## β-HfMo2O8 in C2/c, gap: HSE06, wavelength: 589, thickness: 500
r²SCAN with independent particles and HSE06's gap, where absorption reaches 1 per μm results
remark: by direct transitions alone, 0.14 eV above the indirect gap
photon energy at which absorption reaches 1 per μm: 4.58 eV